First-principles data

Task: estimate the r2SCAN+rVV10 result for YAs (space group P6_3/mmc, No. 194).
Answer: D_calc 4.55 g cm⁻³, E_compound − E_competing phases 280 meV/atom, atomization energy per atom 5.25 eV/atom and total density of states (TDOS) at EF 0.02 per eV per atom
When YAs (Fm-3m) is measured, the density is 5.59 g/cm³ (298 K) and the cohesive energy is 1043 kJ/mol (heats of formation).

Q: What does r²SCAN give for Lu2HfN3 (space group P-3m1)?
A: The D_calc is 12.56 g cm⁻³, the E_compound − E_competing phases is 4 meV/atom, the atomization energy per atom is 6.95 eV/atom and the total density of states (TDOS) at EF is 0.16 per eV per atom.